At the RPBE level, the Σ9 (221)[1-10] symmetric tilt grain boundary in fcc Cu (pulled along its normal at 0 K with the lateral lattice held, 80-site bicrystal 5.1 Å across at its narrowest with boundaries 12 Å apart, 450 eV cutoff, strain counted from the clean bicrystal's length, tension positive) shows a tensile stress at 13.5% strain of 9.0 GPa and a tensile stress at 15% strain of 9.7 GPa.